Simulation summary

compound  symmetry  system  method  remark  ionization potential (IP) [eV]
orthorhombic CrAlSe3  Cmc2_1, no. 36  two-dimensional (2D) nanosheet, 2 layers  DFT (r2SCAN)  -  6.07
monoclinic Mg2Nb2O7  C2/m, no. 12  (010) surface, 4.4 Å film  hybrid DFT (HSE06)  -  7.58
Mg2Cd3S4Se  R3m  (11-20) surface, 8.2 Å film  MS-PBEl  -  6.02
orthorhombic bismuth oxysulphide  Pnnm, no. 58  (100) surface, 3.8 Å film  SOGGA  -  4.96
rhombohedral BaAuZnIn  R3m, no. 160  (11-20) surface, 4.5 Å film  DFT (r2SCAN)  -  3.37
trigonal Na2ThAs2  P-3m1, no. 164  (10-11) surface, 6.9 Å film  r2SCAN+SOC  -  3.12
tetragonal RuNbO4  I4_1md, no. 109  (110) surface, 7.2 Å film  hybrid DFT (HSE06)  -  7.07
trigonal ordered Ga0.5Al0.5P0.5As0.5  P3m1, no. 156  (11-20) surface, 5.9 Å film  MS2  -  5.71
tetragonal K2MgGeS4  I-42m, no. 121  (100) surface, 11.4 Å film  mBEEF  -  6.57
Mo2Se3Te  -  sheet  DFT-PBEsol  doubtful  5.43
monoclinic ordered Ga0.8Al0.2P0.6Sb0.4  Cm, no. 8  (010) surface, 8.1 Å film  hybrid DFT (HSE06)  -  5.46
HgZnSSe  Pm  (010) surface, 18.1 Å film  hybrid DFT (HSE06)  -  6.05
FrGaSSe  P-1  (100) surface, 5.5 Å film  hybrid DFT (HSE06)  -  5.44
Ra2TeF2  I4/mmm  (100) surface, 4.4 Å film  r2SCAN+D3(BJ)-ATM  -  3.41
orthorhombic Sn2Te3  Pnma, no. 62  two-dimensional (2D) nanosheet, 1 layer  hybrid DFT (HSE06)  -  5.29
trigonal InAl2NAs2  P3m1, no. 156  (11-20) surface, 9.6 Å film  hybrid DFT (HSE06)  -  5.63
monoclinic yttrium zirconate  C2/m, no. 12  (010) surface, 4.7 Å film  HSE12  -  6.43
PtS2  -  sheet  HSEsol  -  7.06
RbNaPb2As2  P3m1  (11-20) surface, 10.7 Å film  HISS  -  3.80
orthorhombic Cu2SiSe3  Imm2, no. 44  (100) surface, 11.7 Å film  vdW-DF3-opt1  -  5.21
rhombohedral ordered Zr0.75Ti0.25Se2  R-3m, no. 166  two-dimensional (2D) nanosheet, 1 layer  rVV10  -  5.59
tetragonal In2GaAs2Sb  I-4m2, no. 119  (100) surface, 4.3 Å film  HSEsol  -  5.13
monoclinic RbGeF2Cl  P2_1/m, no. 11  (010) surface, 15.0 Å film  DFT-PBEsol  -  5.66
orthorhombic BaAu2VSe4  I222, no. 23  (001) surface, 8.3 Å film  hybrid DFT (HSE06)  doubtful: this k-mesh is coarse for a metal  5.87